Crystal & Theory & Valence offset (film less substrate) [eV] & Conduction offset (film less substrate) [eV] \\
\hline
CaZn$_2$As$_2$(0001)/tetragonal ZrO$_2$(101) heterointerface & r²SCAN+rVV10 with HSE06 band edges & 4.04 & -0.436 \\